First-principles data

the gas-phase ligand exchange Sn(C2H5)(CH3)3 + Zn(C2H5)2 → Sn(C2H5)2(CH3)2 + Zn(C2H5)(CH3) by ωB97X-D3(BJ) -> Sn-C distance (new bond, first product) 2.14 Å, Mayer bond order (MBO) of the newly formed Sn–C bond in the first product 0.97, Sn Hirshfeld charge (first product) 0.50 e, Zn-C distance (new bond, second product) 1.94 Å, MBO(Zn–C) for the new bond in the second product 1.01, Hirshfeld charge of the zinc atom in the second product 0.48 e
gas-phase ligand exchange between Sn(CH3)4 and Si2H6 to form SnH(CH3)3 and CH3SiH2SiH3 by ωB97X-D3(BJ) -> r(Sn–C) of the reacting bond in the first reactant 2.14 Å, Sn–C Mayer bond order in the first reactant (reacting bond) 1.02, atomic charge of Sn in the first reactant from Hirshfeld population analysis 0.52 e, internuclear distance of the reacting Si–H bond in the second reactant 1.49 Å, BO_Mayer(Si–H) of the reacting bond in reactant 2 0.95, Hirshfeld partial charge on Si at the reaction site of the second reactant 0.2 e